DFT results

- Mg8Ti4C2O9N (P-3m1, #164): r2SCAN net magnetic moment 0.00 μB per atom
- SbAs2Se2 (R-3m, #166): vdW-DF-cx net magnetic moment 0.00 μB per atom
- AlH2SBr3 (P21, #4): r2SCAN+rVV10 net magnetic moment 0.00 μB per atom
- LiCuB2S4 (I-4): HSE06 net magnetic moment 0.00 μB per atom
- La3NiIr2P3 (I41md, #109): revTPSS net magnetic moment 0.00 μB per atom
- CuZn4O5 (I-4): r2SCAN+U+rVV10 (remark: the magnetic order is undecided) net magnetic moment 0.10 μB per atom
- Li5Cu4V3S12 (P222, #16): HSE06 net magnetic moment 0.00 μB per atom
- Sr2Y6SbSe7 (Fm-3m, #225): PBEsol net magnetic moment 0.00 μB per atom
- MgCu6Zn5 (P-3m1, #164): r2SCAN net magnetic moment 0.00 μB per atom
- Cr4Ti5GeO18 (P1, #1): HSEsol (remark: the magnetic order is undecided) net magnetic moment 0.21 μB per atom
- Cs2Mg3W4O16 (I-42d, #122): r2SCAN+U net magnetic moment 0.00 μB per atom
- ZrNb12N (I4/mmm, #139): r2SCAN net magnetic moment 0.00 μB per atom
- GaNbO4 (P21/c): r2SCAN net magnetic moment 0.00 μB per atom
- MgCoMnF6 (P42nm, #102): r2SCAN+U net magnetic moment 0.00 μB per atom
- Ta2MoZnGa (Cmmm, #65): r2SCAN+rVV10 net magnetic moment 0.00 μB per atom
- ScWO4 (Cmmm, #65): r2SCAN+U net magnetic moment 0.00 μB per atom
- GeTe3 (P4/mmm): r2SCAN+rVV10 net magnetic moment 0.00 μB per atom
- LiAlGe (P4/nmm, #129): r2SCAN net magnetic moment 0.00 μB per atom
- zircon-type YVO4: r2SCAN net magnetic moment 0.00 μB per atom
- Pr2Zn4AsSe3S2 (R3m): PBEsol (remark: 4f moments left out) net magnetic moment 0.00 μB per atom
- Sc5Os2In4 (Pbam, #55): r2SCAN+rVV10 net magnetic moment 0.00 μB per atom
- Co3Ni (Pm-3m, #221): r2SCAN net magnetic moment 1.57 μB per atom
- Cu2ZrO4 (I41/a, #88): r2SCAN+U net magnetic moment 0.00 μB per atom
- Na4Li2GeSbS2 (P1): vdW-DF3-opt2 net magnetic moment 0.00 μB per atom